Simulation summary

Within r2SCAN+rVV10, Ba3HfTa4O15 in P4/mbm is found to have a modulus of rigidity of 103 GPa and a Young modulus of 260 GPa.
Within DFT-r2SCAN, ordered TiGe0.25Si1.75 in P-1 is found to have a modulus of rigidity of 110 GPa and a Young modulus of 259 GPa.